DFT results

r2SCAN run on BeCuLiS₄Sn [I4̄] finished: V/N = 18.9 Å³/atom
r2SCAN run on GdIn₃₁O₄₈ [P1] finished: V/N = 13.3 Å³/atom